Calculated properties

- monoclinic Ca2 O6 Rb3 U1 [C2/m, No. 12]: r2SCAN+U formation energy per atom -2.80 eV per atom
- rhombohedral Rh4 Zr3 [R-3, No. 148]: DFT-r2SCAN avg. Bader charge (Zr) 1.66 e, avg. Bader charge (Rh) -1.24 e